Simulation summary

| Crystal | Space group | Method | Remark | Result |
|---|---|---|---|---|
| InB5AsSb5 | No. 8 | r2SCAN | - | electronic DOS in a window of about ±0.4 eV centered on the Fermi energy 0.097 states/eV per atom |
| calcium tungsten oxide (CaWO3) | No. 221 | r2SCAN | without LO-TO splitting | highest Γ-point phonon frequency 711 cm⁻¹ |